powellite (calcium molybdenum oxide), +2.25% shear strain between [110] and [001] / r2SCAN meta-GGA / mean electron mass: 2.73 m_e
InKBr3 (No. 146), on the lattice of KInCl3 / HSE06 hybrid DFT / mean electron mass: 0.41 m_e
ZnSnS2 (No. 186) / rev-vdW-DF2 / mean electron mass: 0.47 m_e
Au8SiGe3S12 (No. 1), on the lattice of Ag8SiGe3S12 / r2SCAN meta-GGA (remark: doubtful) / mean electron mass: 0.78 m_e
AlAgMg2Se4 (No. 121) / EV93 / mean electron mass: 0.21 m_e
Zn8SeTe7 (Pmm2) / optB88-vdW+U / mean electron mass: 0.09 m_e
SrBaCl4 (No. 123) / PBEsol+D3 (remark: doubtful) / mean electron mass: 0.71 m_e
silver tetracyanoborate (AgBC4N4) (No. 215), at 3 GPa / r2SCAN meta-GGA / mean electron mass: 2.68 m_e
Pb3Mg3Se5Te (No. 156) / DFT (PBEsol) / mean electron mass: 0.56 m_e
CsKInBi (R3m) / HSE06 hybrid DFT / mean electron mass: 0.42 m_e
silicon(IV) oxide (SiO2) (No. 9) / WC / mean electron mass: 1.55 m_e; vs measured: SiO2 (amorphous): electron mass 0.5 m_e (film, tunnelling effective mass, thermally grown thin oxide, Fowler-Nordheim tunnelling)
Xe (Im-3m) / r2SCAN meta-GGA / mean electron mass: 0.46 m_e
SrCuSF (P4/nmm), -3.6% uniaxial strain along [001], other dimensions held / DFT (PBEsol) / mean electron mass: 0.33 m_e
AlGa5B2N8 (No. 156), at 3 GPa / HSE06 hybrid DFT / mean electron mass: 0.34 m_e
Bi2MgO4 (No. 12) / HSE06 hybrid DFT / mean electron mass: 0.62 m_e
HgZn3S4 (P3m1), -1% biaxial strain in the (0001) plane / GLLB-SC / mean electron mass: 0.17 m_e